## zinc titanium nitride ZnTi6N4 (Cmcm)
anisotropic Eliashberg theory in r2SCAN results
anisotropic Migdal–Eliashberg critical temperature Tc (r²SCAN, SOC-corrected where applicable): 0.7 K

## diniobium carbide (Nb2C) (P-3m1)
anisotropic Eliashberg theory in r2SCAN results
anisotropic Migdal–Eliashberg critical temperature Tc (r²SCAN, SOC-corrected where applicable): 0.0 K

## MgAg2In (Fm-3m)
anisotropic Eliashberg theory in r2SCAN results
anisotropic Migdal–Eliashberg critical temperature Tc (r²SCAN, SOC-corrected where applicable): 0.0 K

## holmium nickel carbide HoNiC2 (Amm2)
anisotropic Eliashberg theory in r2SCAN results
anisotropic Migdal–Eliashberg critical temperature Tc (r²SCAN, SOC-corrected where applicable): 2.5 K

## intermetallic ZrZnGa2 (P4/mmm)
anisotropic Eliashberg theory in r2SCAN results
anisotropic Migdal–Eliashberg critical temperature Tc (r²SCAN, SOC-corrected where applicable): 0.0 K

## MoB3 (R-3m)
anisotropic Eliashberg theory in r2SCAN results
anisotropic Migdal–Eliashberg critical temperature Tc (r²SCAN, SOC-corrected where applicable): 0.0 K

## scandium nickel silicide Sc3NiSi3 (C2/m)
anisotropic Eliashberg theory in r2SCAN results
anisotropic Migdal–Eliashberg critical temperature Tc (r²SCAN, SOC-corrected where applicable): 0.0 K

## intermetallic Sc2Ni2Cu (Immm)
anisotropic Eliashberg theory in r2SCAN results
anisotropic Migdal–Eliashberg critical temperature Tc (r²SCAN, SOC-corrected where applicable): 0.0 K